Calculated properties

amorphous Ta65Zr27La8 oxide / r2SCAN with HSE06's shift (remark: a learned potential made the glass) / calculated optical band gap (Tauc): 4.79 eV / n(633 nm): 2.143